Simulation summary

| Formula | Space group | System | Theory | Remark | E_f [eV per atom] |
|---|---|---|---|---|---|
| Hf3CN2 | C2/m, monoclinic | C2/m ordered phase, 50% dissimilar pairs | r²SCAN | - | -1.78 |
| Ga3Al2BN6 | Cm | - | PBEsol | - | -0.88 |
| In7Ag4Sb | R3m, rhombohedral | - | rSCAN | doubtful: it includes the strain energy of another functional's geometry | -0.03 |
| HfSSe | C2/m, monoclinic | - | r²SCAN+D3(BJ) | - | -1.72 |
| MgLa2Ge2 | P4/mbm | - | PET-OMat-S (machine-learned potential) | - | -0.77 |
| Hg3SSeTe | P3m1, trigonal | - | revPBE+D3 | - | -0.25 |
| MoNb2Ta2C5 | R-3m, rhombohedral | - | MACE-MPA-0 (machine-learned potential) | - | -0.44 |
| Al6Ni2Co | P-3m1, trigonal | - | SevenNet-0 (machine-learned potential) | - | -0.49 |